Calculated properties

Crystal	Space group	Theory	Mixing enthalpy with respect to Pmn21 Cu2HgSiS4 and Pmn21 Cu2HgSiTe4 [meV per atom]
Cu4Hg2Si2Te5S3	P1	DFT (PBEsol)	32.89
Hg2Cu4Si2Te3S5	Pm	r2SCAN meta-GGA	49.86